antipolar orthorhombic (Pbca) Hf0.5Zr0.5O2 with La on 6.25% of the cation sites and compensating vacancies on 1.56% of the O sites, clamped to the polar phase's (001) plane at +3% biaxial strain, in its own lowest orientation, one quasi-random Hf15Zr15La2O63 cell by HSE06 on r2SCAN+rVV10 geometries (remark: not checked against measurements) -> energy relative to the polar o-phase (Pca2_1) film -5.7 meV per formula unit
monoclinic P21/c ZrO<sub>2</sub> doped with 6.25% Ti on the cation sites, epitaxial constraint: polar phase (111), biaxial strain +2%, orientation of lowest energy for this phase, 1 SQS, Zr<sub>30</sub>Ti<sub>2</sub>O<sub>64</sub> by r2SCAN meta-GGA (remark: not checked against measurements) -> energy relative to the polar o-phase (Pca2_1) film -12.3 meV per formula unit